## Mo<sub>2</sub>ZrSi<sub>2</sub> [I4/mmm]
DFT (PBEsol) results
density of states within about 0.2 eV of the Fermi energy: 0.897 states/eV per atom

## Ti3Si3N8 [R3]
DFT (PBEsol) results
orientationally averaged effective hole mass (harmonic average): 1.600 m₀

## In<sub>2</sub>GaAl<sub>2</sub>Sb<sub>5</sub> [Cm], (001) plane strained biaxially by -1.5%
DFT (r2SCAN) results
a-axis length: 14.59 Å
cell parameter along the b axis: 4.400 Å
cell parameter along the c axis: 10.97 Å
D<sub>calc</sub>: 5.158 g/cm^3
mean nearest-neighbor separation: 2.685 Å
shortest Al–X distance (X in the first shell): 2.650 Å

## Fe<sub>2</sub>PtNi [Pmmm]
DFT-LDA results
density of states within about 0.2 eV of the Fermi energy: 0.662 states/eV per atom
mean magnitude of the group velocity on the Fermi surface: 3.931 10⁵ m/s
spin polarization around the Fermi energy: -39.51 %
largest atomic spin magnetic moment: 2.618 μB

## HfTi<sub>2</sub>SiO<sub>8</sub> [Pm]
PBE0 results
computed direct band gap: 4.096 eV

## NbBr4 [C2/m]
DFT-LDA results
computed VBM–CBM gap: 0.72 eV

## MoWRu<sub>4</sub>Co<sub>2</sub> [P-6m2], (0001) plane strained biaxially by +2%
DFT (PBE) results
density of states within about 0.2 eV of the Fermi energy: 1.155 states/eV per atom
spin polarization around the Fermi energy: -4.38 %
largest atomic spin magnetic moment: 1.401 μB
E(ε) − E(0): 15.33 meV/atom
⟨σ<sub>∥</sub>⟩ (tension positive): 8.754 GPa

## YScCo₂Ga₁₀ [Pmmm]
DFT (r2SCAN) results
remark: doubtful: it includes the strain energy of another functional's geometry
formation energy from the elements: -0.44 eV/atom

## BaPd2Bi2 [P4/mmm]
DFT (PBEsol) results
formation energy from the elements: -0.50 eV/atom

## GeSi<sub>3</sub>O<sub>8</sub> [C2/m], biaxially strained by +3% in the (100) plane, cell otherwise fixed
DFT (PBE) results
electron band mass: 0.34 m₀

## ZrWN<sub>2</sub> [P-3m1]
DFT (PBEsol) results
D<sub>calc</sub>: 11.56 g/cm^3
mean nearest-neighbor separation: 2.208 Å
a-axis length: 2.923 Å
cell parameter along the c axis: 5.885 Å
mean W-site bond distance (CN = 6): 2.177 Å

## PbSrNb<sub>2</sub>O<sub>6</sub> [P4/mmm], (001) plane strained biaxially by +2.4%
r2SCAN+rVV10 results
density of states within about 0.2 eV of the Fermi energy: 0.315 states/eV per atom

## MoWS<sub>2</sub>Te<sub>2</sub> [P-6m2], (0001) plane strained biaxially by -1.5%
PBE+D3(BJ) results
volume per atom: 20.0 Å3/atom

## Mg3Sn [Pm-3m]
DFT (PBEsol) results
bulk modulus: 46 GPa

## Cs<sub>5</sub>RbI<sub>6</sub> [P-3m1]
HSE06@PBE results
computed VBM–CBM gap: 4.90 eV

## WSO<sub>6</sub> [P4/mmm]
DFT (PBE) results
D<sub>calc</sub>: 5.215 g/cm^3
mean nearest-neighbor separation: 1.783 Å
a-axis length: 3.739 Å
cell parameter along the c axis: 7.104 Å
mean S-site bond distance (CN = 6): 1.793 Å

## TiTaMo<sub>4</sub> [P2/m], (001) plane strained biaxially by +0.75%
EAM (force field) results
E(ε) − E(0): 2.063 meV/atom
⟨σ<sub>∥</sub>⟩ (tension positive): 2.701 GPa

## AcI<sub>3</sub> [P6<sub>3</sub>/m]
rev-vdW-DF2 results
computed VBM–CBM gap: 2.85 eV

## BiSb [Fm-3m]
PET-MAD-S 1.6 (machine-learned potential) results
volume per atom: 31.9 Å3/atom

## InGaPAs [R3m], (0001) plane strained biaxially by -1.2%
DFT (PBE) results
remark: doubtful: the gap is so narrow that the bands may be crossed or inverted
computed direct band gap: 0.098 eV

## Al<sub>2</sub>SiO<sub>5</sub> [C2/c]
DFT (PBEsol) results
total energy with respect to the P-1 structure: 52.01 meV/atom

## TaTi3Si4 [Pmmm], +1.6% uniaxial strain along [100]
DFT (PBEsol) results
density of states within about 0.2 eV of the Fermi energy: 0.594 states/eV per atom
E(ε) − E(0): 1.822 meV/atom
uniaxial stress (+ tensile, − compressive): 2.391 GPa

## cinnabar HgTe
DFT (PBE) results
remark: doubtful
a-axis length: 4.739 Å

## Co<sub>2</sub>FeIn [P4/mmm], lattice fixed to that of Co<sub>2</sub>FeAl
DFT (PBEsol) results
total magnetic moment per atom: 1.24 μ_B/atom